Calculated properties

Task: estimate the EAM (force field) result for the (0001) Mo2Ta2W3 surface (R-3m) (film thickness 12.9 Å).
Answer: surface energy 3.16 J/m2

Task: estimate the HSE06 hybrid DFT result for the (010) GeN2Sr6 surface (C2/m) (film thickness 10.5 Å).
Answer: theoretical band gap 0.00 eV

Task: estimate the vdW-DF3-opt2 result for In3SnBi (P21/m) (remark: doubtful: it includes the strain energy of another functional's geometry).
Answer: formation energy 0.01 eV/atom

Q: What does r2SCAN meta-GGA give for a neutral missing Y atom (VY) in Ni4Sb2Y (P4_2/mnm) (28-atom host supercell)?
A: The mean outward shift of the defect site's first shell of neighbours is -0.049 Å and the largest shift of a host atom is 0.333 Å.

Task: estimate the HSEsol+SOC result for the (001) surface of LaBrI2 (P21/m) (7.5 Å film).
Answer: ionization potential 6.99 eV

Task: estimate the r2SCAN meta-GGA result for the (100) surface of SrSnS2F (P4/nmm) (5.8 Å film).
Answer: work function 4.95 eV

Task: estimate the EV93 result for AgBr4CsCuLi (C2).
Answer: hole mass (harmonic mean over directions) 1.575 m_e

Task: estimate the DFT (PBEsol) result for Pt8W (I4/mmm).
Answer: formation energy -0.21 eV/atom

Q: What does vdW-DF-C09 give for SSe7Ta2W2 (P3m1)?
A: The density of states within about 0.4 eV of the Fermi level is 0.365 states/eV per atom.

Q: What does HSE06 hybrid DFT give for the (110) Fe4Hf5Nb surface (P4/mmm) (film thickness 8.8 Å) (remark: doubtful: it includes the strain energy of another functional's geometry)?
A: The surface energy is 2.62 J/m2.

Q: What does HSE06 hybrid DFT give for the (100) Al3As2In2P3 surface (Imm2) (film thickness 8.1 Å)?
A: The electron affinity is 3.94 eV.

Q: What does HSE06 hybrid DFT give for Fe7PdPt6 (P4/mmm) (remark: doubtful: the cell isn't fully relaxed)?
A: The formation energy is -0.50 eV/atom.

Task: estimate the DFT (PBEsol) result for the (10-11) Cu8Ga6Ni surface (R-3) (film thickness 11.0 Å).
Answer: surface energy 1.29 J/m2

Task: estimate the DFT (PBEsol) result for BaSr3N2FBr (P2/m).
Answer: volume 22.2 Å³/atom

Q: What does mBEEF give for CoSiTi (P-62m)?
A: The density of states within about 0.4 eV of the Fermi level is 0.620 states/eV per atom.

Task: estimate the WC result for Hf substituting for Zr in ZrCuAl (Imma) (25% Hf).
Answer: density of states within about 0.4 eV of the Fermi level 0.936 states/eV per atom